Task: estimate the r²SCAN result for CdZr2 (I4/mmm, tetragonal).
Answer: vibrational contribution to the free energy at 50 K 23 meV/atom, vibrational contribution to the free energy at 100 K 17 meV/atom, vibrational contribution to the free energy at 200 K -7 meV/atom, vibrational contribution to the free energy at 298 K -42 meV/atom, vibrational contribution to the free energy at 600 K -196 meV/atom and vibrational contribution to the free energy at 1000 K -459 meV/atom